Computed values

gas-phase dissociative electron attachment e⁻ + ZrMe(OMe) → ZrMe + OCH3⁻ by B2GP-PLYP-D3(BJ)//ωB97X-D3(BJ) (remark: not checked against measurements; a ground state's spin is unsure; spin-contaminated) -> reaction threshold energy from thermochemistry at 0 K 3.59 eV
gas-phase dissociative electron attachment e⁻ + CHCl=CHCl → CHClCCl + H⁻, parent molecule: (Z)-1,2-dichloroethylene by ωB97M-V//ωB97X-D3(BJ) (remark: not checked against measurements) -> reaction threshold energy from thermochemistry at 0 K 3.91 eV
the gas-phase dissociative ionization e⁻ + dmamp → (CH3)2NCH2C(O)CH3 + CH3⁺ + 2 e⁻, parent molecule: 1-dimethylamino-2-methyl-2-propoxyl radical by CCSD(T)//ωB97X-D3(BJ) (remark: not checked against measurements) -> reaction threshold energy from thermochemistry at 0 K 9.91 eV
the gas-phase ion-pair formation e⁻ + SiCl3(acac) → SiCl3⁺ + acac⁻ + e⁻, acac: acetylacetonato by r²SCAN-D4//ωB97X-D3(BJ) (remark: not checked against measurements) -> reaction threshold energy from thermochemistry at 0 K 9.20 eV
the gas-phase dissociative electron attachment e⁻ + CaMe2 → CaMe + CH3⁻ by ωB97M-V//ωB97X-D3(BJ) (remark: not checked against measurements) -> reaction threshold energy from thermochemistry at 0 K 2.21 eV
gas-phase ion-pair formation e⁻ + SiMe2(NiPr2) → SiMe(NiPr2)⁺ + CH3⁻ + e⁻ by B2GP-PLYP-D3(BJ)//ωB97X-D3(BJ) (remark: not checked against measurements) -> reaction threshold energy from thermochemistry at 0 K 9.16 eV
H⁺ fragment ion production via e⁻ + MgH2 → MgH + H⁺ + 2e⁻ in the gas phase by CCSD(T)//ωB97X-D3(BJ) (remark: not checked against measurements) -> reaction threshold energy from thermochemistry at 0 K 16.59 eV
gas-phase ion-pair formation e⁻ + AlMe2(vinyl) → AlMe(vinyl)⁺ + CH3⁻ + e⁻ by CCSD(T)//ωB97X-D3(BJ) (remark: not checked against measurements) -> reaction threshold energy from thermochemistry at 0 K 9.75 eV
Cl⁻ formation from gaseous GeCl2I2 by electron-induced ion-pair dissociation, leaving GeClI2⁺ by CCSD(T)//ωB97X-D3(BJ) (remark: not checked against measurements) -> reaction threshold energy from thermochemistry at 0 K 7.87 eV
the gas-phase ion-pair formation e⁻ + CrO2F2 → CrO2F⁺ + F⁻ + e⁻ by CCSD(T)//ωB97X-D3(BJ) (remark: not checked against measurements; some of this molecule's thresholds have a large triples correction) -> reaction threshold energy from thermochemistry at 0 K 11.92 eV
dissociative ionization of gas-phase TeOF3 by electron impact to give TeF3⁺ + O + 2e⁻ by B2GP-PLYP-D3(BJ)//ωB97X-D3(BJ) (remark: not checked against measurements) -> reaction threshold energy from thermochemistry at 0 K 11.29 eV
the gas-phase dissociative electron attachment e⁻ + SnF2I → SnF2⁻ + I by PBE0-D3(BJ)//ωB97X-D3(BJ) (remark: not checked against measurements) -> reaction threshold energy from thermochemistry at 0 K -0.45 eV
gas-phase dissociative ionization e⁻ + InCl2(OEt) → InCl(OEt) + Cl⁺ + 2 e⁻ by B2GP-PLYP-D3(BJ)//ωB97X-D3(BJ) (remark: not checked against measurements) -> reaction threshold energy from thermochemistry at 0 K 16.54 eV
reaction ZnCl(OH)(g) + e⁻ → ZnCl⁻(g) + OH(g) by r²SCAN-D4//ωB97X-D3(BJ) (remark: not checked against measurements) -> reaction threshold energy from thermochemistry at 0 K 1.97 eV
gas-phase negative ion formation via e⁻ + SiFClI2 → SiFI2⁻ + Cl by CCSD(T)//ωB97X-D3(BJ) (remark: not checked against measurements) -> reaction threshold energy from thermochemistry at 0 K 1.42 eV
the gas-phase dissociative electron attachment e⁻ + SiF2Cl → SiFCl⁻ + F by ωB97M-V//ωB97X-D3(BJ) (remark: not checked against measurements) -> reaction threshold energy from thermochemistry at 0 K 3.73 eV
gas-phase dissociative ionization e⁻ + Sn(O)Me2 → Sn(O)Me⁺ (rearranged) + CH3 + 2 e⁻ by ωB97M-V//ωB97X-D3(BJ) (remark: not checked against measurements) -> reaction threshold energy from thermochemistry at 0 K 7.57 eV
reaction ZrCl3(O2CH)(g) + e⁻ → ZrCl3(g) + O2CH⁻(g) by B2GP-PLYP-D3(BJ)//ωB97X-D3(BJ) (remark: not checked against measurements) -> reaction threshold energy from thermochemistry at 0 K 1.87 eV
gas-phase ion-pair formation e⁻ + MnCpF → MnCp⁺ + F⁻ + e⁻ by ωB97M-V//ωB97X-D3(BJ) (remark: not checked against measurements) -> reaction threshold energy from thermochemistry at 0 K 8.83 eV
the gas-phase ion-pair formation e⁻ + TiCl3(NEt2) → TiCl3⁻ + NEt2⁺ (rearranged) + e⁻ by r²SCAN-D4//ωB97X-D3(BJ) (remark: not checked against measurements) -> reaction threshold energy from thermochemistry at 0 K 6.60 eV
gas-phase dissociative ionization e⁻ + BH2(iPr) → BH2⁺ + iPr + 2 e⁻ by r²SCAN-D4//ωB97X-D3(BJ) (remark: not checked against measurements) -> reaction threshold energy from thermochemistry at 0 K 12.36 eV
electron-induced fragmentation of a free GeCl3(NC4H8) molecule into GeCl3 + NC4H8⁺ + 2e⁻ with the ion in a rearranged structure, ligand: pyrrolidino by r²SCAN-D4//ωB97X-D3(BJ) (remark: not checked against measurements) -> reaction threshold energy from thermochemistry at 0 K 8.11 eV
gas-phase dissociative ionization e⁻ + iPrNH2 → (CH3)2CNH2 + H⁺ + 2 e⁻, parent molecule: isopropylamine by B2GP-PLYP-D3(BJ)//ωB97X-D3(BJ) (remark: this method's mean absolute error is over its lab check's limit) -> reaction threshold energy from thermochemistry at 0 K 17.30 eV
ionizing electron–InOBr collision yielding an InO cation made of loosely bound fragments, neutral Br and 2 free electrons in the gas phase by ωB97M-V//ωB97X-D3(BJ) (remark: not checked against measurements) -> reaction threshold energy from thermochemistry at 0 K 11.45 eV
gas-phase dissociative electron attachment e⁻ + SiMe3Br → SiMe2Br + CH3⁻ by r²SCAN-D4//ωB97X-D3(BJ) (remark: not checked against measurements) -> reaction threshold energy from thermochemistry at 0 K 3.73 eV
gas-phase ion-pair formation e⁻ + SiMe3(NHMe) → SiMe2(NHMe)⁺ + CH3⁻ + e⁻ by CCSD(T)//ωB97X-D3(BJ) (remark: not checked against measurements) -> reaction threshold energy from thermochemistry at 0 K 9.36 eV
gas-phase dissociative ionization e⁻ + ZnMe(OSiH3) → Zn(OSiH3) + CH3⁺ + 2 e⁻ by PBE0-D3(BJ)//ωB97X-D3(BJ) (remark: not checked against measurements) -> reaction threshold energy from thermochemistry at 0 K 13.18 eV
gas-phase ion-pair formation e⁻ + Si(OtBu)2 → Si(OtBu)⁺ + OtBu⁻ + e⁻ by ωB97M-V//ωB97X-D3(BJ) (remark: not checked against measurements) -> reaction threshold energy from thermochemistry at 0 K 8.76 eV
gas-phase dissociative electron attachment e⁻ + Rh(hfac)(C2H4) → Rh(hfac)⁻ + C2H4, hfac: hexafluoroacetylacetonato by ωB97M-V//ωB97X-D3(BJ) (remark: not checked against measurements; spin-contaminated) -> reaction threshold energy from thermochemistry at 0 K 0.13 eV
gas-phase dissociative electron attachment e⁻ + GeMe3(SiMe3) → GeMe3 + SiMe3⁻ by ωB97M-V//ωB97X-D3(BJ) (remark: not checked against measurements) -> reaction threshold energy from thermochemistry at 0 K 2.36 eV
ionizing electron–Ir(PF3)4 collision producing Ir(PF3)3 + PF3⁺ + 2e in the gas phase by ωB97M-V//ωB97X-D3(BJ) (remark: not checked against measurements) -> reaction threshold energy from thermochemistry at 0 K 13.15 eV
ionizing electron–W(CO)4(N2) collision producing W(CO)4 + N2⁺ + 2e in the gas phase by B2GP-PLYP-D3(BJ)//ωB97X-D3(BJ) (remark: not checked against measurements) -> reaction threshold energy from thermochemistry at 0 K 16.67 eV